Calculated properties

monoclinic CH$_{3}$F [P2$_{1}$/c] by r²SCAN+D3(BJ) => mean electron effective mass 1.07 m_e
LuBiO4 [I41/amd] by GGA-PBEsol => mean electron effective mass 0.16 m_e
W2Mo2Se3Te5 [P3m1] by rev-vdW-DF2 => mean electron effective mass 0.52 m_e
monoclinic TiWO$_{5}$ [Cm] by GGA-PBEsol => mean electron effective mass 0.64 m_e
orthorhombic PbH$_{3}$BrClF [Pnma], under 1 GPa pressure by r²SCAN+D3(BJ) => mean electron effective mass 1.29 m_e
hexagonal ZnIn2S4 [P-3m1] by MGGAC => mean electron effective mass 0.31 m_e
BaBe2CdB2O6F2 [P-3] by r²SCAN => mean electron effective mass 0.64 m_e
tetragonal BeCN$_{2}$ [I-42d], ε$_{biax}$ = -0.75% in the (001) plane by GGA-PBEsol => mean electron effective mass 0.94 m_e